Calculated properties

With HSE06, we obtain for BaGaTaO₅ (space group C2/c, no. 15) a shortest distance between two atoms of 1.855 Å. With r²SCAN+D3(BJ)-ATM+SOC, we obtain for the neutral point defect Nᵢ in ScSbTe (space group I4/mmm, no. 139) (30-atom host supercell, chemical potentials taken from the elemental phases) (remark: doubtful: it includes the strain energy of another functional's geometry) a formation energy of 1.37 eV. With r2SCAN, we obtain for the neutral point defect Ga_Sb in Ga₂SbBi (space group P-4m2, no. 115) (cell size N_atoms = 32) a mean outward shift of the defect site's first shell of neighbours of -0.190 Å and a largest shift of a host atom of 0.195 Å. With LDA, we obtain for the point defect Si_Sn in SnGe₅ (space group P2₁/m, no. 11) (substituted fraction x = 1/8) a density of states within about 0.4 eV of the Fermi level of 0.067 states/eV per atom.